{"formula": "tetragonal MgZr2Cu", "sg": "P4/mmm, tetragonal", "case": "(001) slab, slab: large", "xc": "r²SCAN", "r²SCAN ΔE_ads(F) [eV]": -2.893}
{"formula": "Hf2TiN", "sg": "Immm", "case": "(103) surface", "xc": "r²SCAN", "r²SCAN ΔE_ads(F) [eV]": -2.642}
{"formula": "TiCu2", "sg": "Cmcm", "case": "(001) surface", "xc": "r²SCAN", "r²SCAN ΔE_ads(F) [eV]": -1.876}
{"formula": "Li2Ni12P7", "sg": "P-6", "xc": "r²SCAN", "r²SCAN ΔE_ads(F) [eV]": -0.941}